Compound; Case; Method; Remark; log10(k∞,max/s⁻¹) at 200 °C; log10(k∞,max/s⁻¹) at 300 °C; log10(k∞,max/s⁻¹) at 400 °C
the gas-phase reaction SbH2Ph → SbH2 + Ph; -; a collision-limit estimate on ωB97M(2)//PBE0-D3(BJ); not checked against measurements; -13.8; -8.4; -4.5
the gas-phase reaction GeCl3(OEt) → GeCl3 + OEt; -; a collision-limit estimate on r²SCAN-D4//PBE0-D3(BJ); not checked against measurements; -16.1; -9.8; -5.4
gas-phase reaction HfCp2(OMe)2 → HfCp2(OMe) + OMe; -; a collision-limit estimate on PBE0-D3(BJ); not checked against measurements; -24.3; -16.7; -11.4
gas-phase reaction GeMe3(acac) → GeMe3 + acac; acac: acetylacetonato; a collision-limit estimate on ωB97M-V//PBE0-D3(BJ); not checked against measurements; -15.9; -9.6; -5.2
gas-phase reaction MoCl3(NH2)2 → MoCl3(NH2) + NH2; -; a collision-limit estimate on r²SCAN-D4//PBE0-D3(BJ); not checked against measurements; -7.4; -2.8; 0.5
gas-phase reaction AsH2(SiMe3) → AsH2 + SiMe3; -; a collision-limit estimate on PBE0-D3(BJ); not checked against measurements; -13.1; -7.7; -4.0
gas-phase reaction GaMe2(OAc) → GaMe2 + OAc; -; a collision-limit estimate on r²SCAN-D4//PBE0-D3(BJ); not checked against measurements; -30.4; -21.7; -15.6
gas-phase reaction AlCl(OH)2 → Al(OH)2 + Cl; -; a collision-limit estimate on ωB97M-V//PBE0-D3(BJ); not checked against measurements; -39.1; -29.4; -22.6
gas-phase reaction BBr3(NHMe2) → BBr3 + HNMe2; -; a collision-limit estimate on r²SCAN-D4//PBE0-D3(BJ); not checked against measurements; 4.2; 6.8; 8.6
gas-phase reaction YCl3(PMe3) → YCl3 + PMe3; -; a collision-limit estimate on PBE0-D3(BJ); not checked against measurements; 1.7; 4.6; 6.6
the gas-phase reaction [Pb(OEt)2]2 → 2 Pb(OEt)2; -; a collision-limit estimate on r²SCAN-D4//PBE0-D3(BJ); not checked against measurements; 1.0; 4.3; 6.5
the gas-phase reaction AlCl2(hfac) → AlCl2 + hfac; hfac: hexafluoroacetylacetonato; a collision-limit estimate on ωB97M-V//PBE0-D3(BJ); not checked against measurements; -42.4; -31.3; -23.4